DFT results

Calculations on S on Ge's site next to interstitial F in diamond-cubic Ge in Fd-3m (at the measured lattice, charge -1, atom: S with 2 Ge at 2.28 Å and 1 F at 2.78 Å, part of the defect) with r2SCAN meta-GGA yield a S Bader charge q (ground state) of -0.80 e.
Calculations on an S atom (bonded to H and C, and to Al of the surface) of intact adsorbed HexSH on amorphous Al2O3 with a surface OH density of 7.2 nm⁻² (0.45 nm⁻² coverage) with r2SCAN on r2SCAN+rVV10 geometries (remark: one small patch, and a learned potential made the glass; the surface is metastable, as it has a lower form) yield a ground-state QTAIM charge of S of -0.04 e, a final-state Bader charge of S, including the core-hole charge of -0.09 e and a gain in QTAIM electron population of the adsorbate due to the core hole (exaggerates the charge transfer) of 0.13.
Calculations on a S vacancy defect next to a S vacancy defect (Vac_S–Vac_S) in zincblende ZnS in F-43m (net charge 0 e) with r2SCAN meta-GGA yield an avg. Bader charge (2 S sites, 4.8 Å from defect center) of -0.94 e, a q_Bader(S) for one atom 5.2 Å from the defect center of -0.93 e and a q_Bader(S) for one atom 6.0 Å from the defect center of -0.94 e.
Calculations on an additional S atom in a-Ti35Si22N43 (2.43, 2.55, 2.58 and 2.61 Å from four nearby titanium atoms, at one cell's lowest-energy site) with r2SCAN meta-GGA (remark: a learned potential made the glass) yield an atoms-in-molecules (AIM) net charge on the S atom of -1.18 e, an approximate partial volume of S of 2.3 Å^3 and a largest displacement magnitude among host atoms (on N) of 1.16 Å.
Calculations on an S atom (in SH; bonded to H, and to 3 W of the surface) of the adsorbed product of the step H2S → SH* + H* (H2S dissociates at a bond to H) on W(110), with half a layer of O in threefold hollows (2×1) (coverage 0.88 per nm²) with r2SCAN on r2SCAN+rVV10 geometries (remark: the product may have lower forms) yield a ground-state QTAIM charge of S of -0.47 e, a final-state Bader charge of S, including the core-hole charge of -0.39 e and a gain in QTAIM electron population of the adsorbate due to the core hole (exaggerates the charge transfer) of 0.68.